First-principles data

1. Ir_Ti in a-TiSi, avg. over sites: RPBE on r²SCAN geometries (remark: not checked against measurements; a learned potential made the glass; sites were chosen for an easy hop of the host's atom) energy barrier for hopping into an adjacent Ti vacancy 0.72 eV
2. BBB/RuSi(110) (CsCl-type, Ru/Si-terminated): rev-vdW-DF2 (remark: this method missed its lab check; the surface itself rearranges) formation energy ΔEf with respect to gaseous BH3 and H2 -1.53 eV
3. amorphous InGaZnO4 (cooled at 270 K/ps), O atom (bonded to 1 Ga and 2 Zn; 3.30 Å from the defect) at an O vacancy (charge 0; the missing O was bonded to 1 In and 3 Zn; nearest metals In at 1.4 Å, Zn at 1.7 Å, Zn at 2.1 Å, Zn at 2.4 Å and Ga at 3.7 Å): HSE06 on r²SCAN geometries (remark: such values missed their lab check; a learned potential made the glass) oxygen-17 quadrupolar coupling C_Q 3.42 MHz
4. silicon-I, gold–vacancy pair, charge -1, atom: Au with 6 Si at 2.65 to 2.66 Å, part of the defect: HSE06 ΔSCF on r²SCAN geometries (remark: such values missed their lab check, which had only other elements; the reference defect: the ground state's spin is unsure; one k-point can split like atoms by about 0.3 eV; the frozen core may make Au's shifts too large) Au 4f core-level binding energy shift relative to substitutional Au on the Si site in charge state -1 0.53 eV
5. Ru (ruthenium) (space group P6_3/mmc, #194), adsorbed N* on the (0001) facet, N adsorbed in an hcp hollow at the close-packed B-type step ({111}-like microfacet) and coordinated to 1 edge and 2 terrace Ru, one adsorbate per 8.1 Å of step, unreconstructed stepped (01-19) surface, alternating A- and B-type steps, average terrace width 10.5 Å: RPBE on rescaled PBEsol geometries (remark: not checked against measurements) relative energy ΔE with respect to the most favorable terrace site 0.30 eV
6. gaseous BH2F, name: fluoroborane: PBE0-D3(BJ)//ωB97X-D3(BJ) vertical IE 12.43 eV, IP_ad 11.68 eV
7. 4H-SiC (space group P63mc), F on C's site, on the quasi-cubic site of C, net spin 0 μB at charge +3 and 1 μB at charge +2, in a metastable form at charge +3: HISS (remark: one charge is never the lowest (negative U); such barriers missed their lab check, and real ones can be far lower) classical thermal barrier for hole capture from the 1D configuration-coordinate model, starting charge state +2 0.28 eV
8. neutral Ar atom interacting with a neutral I atom in vacuum, lowest electronic state found, unrestricted calculation: scalar-relativistic r²SCAN mean-square total spin ⟨S²⟩ at a distance of 0.25 Å 1.52, mean-square total spin ⟨S²⟩ at a distance of 0.3 Å 3.75, mean-square total spin ⟨S²⟩ at a distance of 0.35 Å 3.75, mean-square total spin ⟨S²⟩ at a distance of 0.4 Å 0.76, mean-square total spin ⟨S²⟩ at a distance of 0.45 Å 0.76, mean-square total spin ⟨S²⟩ at a distance of 0.5 Å 3.76